According to PBEsol+U, InNiF3 in Pm-3m, No. 221 has a magnetic moment of 0.00 μB/atom.
At the WC level, USb2 in P4/nmm (+1.5% uniaxial strain along [100], other dimensions held) shows a magnetic moment of 0.00 μB/atom.